DFT results

We ran hybrid DFT (HSE06) on Mo at the Si position in 4H-silicon carbide (4H polytype, charge 0, spin 1, on the quasi-cubic site of Si, about C3v symmetry, nucleus: C with 4 Si at 1.88 to 1.89 Å, 4.86 Å from the atom with the most spin, mean of 3 alike) and found that its isotropic ¹³C hyperfine coupling a is 1.42 MHz, its axial ¹³C hyperfine coupling b (A∥ = a + 2b) is 0.32 MHz, its net spin on the atom (in its Voronoi cell) is 0.004 electrons and its net p spin on the atom (in its PAW sphere) is 0.002 electrons.

When a substitutional Re dopant in C (carbon) (space group Fd3̄m) (charge 0, spin 1/2, about D2d symmetry, nucleus: C with 4 C at 1.52 to 1.55 Å, 3.93 Å from the atom with the most spin, mean of 4 alike) is calculated with PBEsol on HSE06 geometries, the isotropic ¹³C hyperfine coupling a is 4.66 MHz, the axial ¹³C hyperfine coupling b (A∥ = a + 2b) is 0.86 MHz and the net spin on the atom (in its Voronoi cell) is 0.006 electrons.